Calculated properties

(010) Cd4 Hg1 S3 Se2 surface [R3m], t_film = 8.4 Å by Stillinger-Weber (force field) -> surface energy per unit area 0.80 J m-2
(100) Al2 Cu5 Ga1 surface [I4/mmm], t_film = 4.2 Å by PET-OMAD-S (machine-learned potential) -> surface energy per unit area 1.10 J m-2
(11-20) Cu1 Sn1 Zr1 surface [P6_3mc], t_film = 6.6 Å by HSE (remark: doubtful: it includes the strain energy of another functional's geometry) -> surface energy per unit area 1.56 J m-2
(110) Ca1 In1 N1 surface [P4/nmm], t_film = 10.2 Å by r²SCAN -> surface energy per unit area 0.49 J m-2
(010) At1 C2 Ca2 surface [C2/c], t_film = 8.5 Å by SG4 (remark: doubtful: it includes the strain energy of another functional's geometry) -> surface energy per unit area 0.65 J m-2
(001) Co1 Ru5 Sc6 surface [Immm], t_film = 13.4 Å by HSE (remark: doubtful: it includes the strain energy of another functional's geometry) -> surface energy per unit area 2.08 J m-2
(110) Al1 Pd2 Zr3 surface [P4/mmm], t_film = 8.5 Å by GGA-PBEsol -> surface energy per unit area 1.75 J m-2
(100) ordered InP0.5As0.5 surface [Pmn2_1], t_film = 6.3 Å by GGA-PBEsol -> surface energy per unit area 0.67 J m-2
(110) Ir4 Ni1 Ru4 surface [I4/mmm], t_film = 11.3 Å by r²SCAN -> surface energy per unit area 3.45 J m-2
(001) In1 S4 Se4 Ta4 surface [F-43m], t_film = 15.6 Å by PET-MAD-S 1.6 (machine-learned potential) -> surface energy per unit area 0.26 J m-2
(11-20) Hg1 S2 Zr1 surface [R-3m], t_film = 7.2 Å by SG4 (remark: doubtful: it includes the strain energy of another functional's geometry) -> surface energy per unit area 0.50 J m-2
(100) Ge2 Mn1 Pd1 Sr1 surface [I-4m2], t_film = 4.3 Å by PET-OMat-S (machine-learned potential) -> surface energy per unit area 0.94 J m-2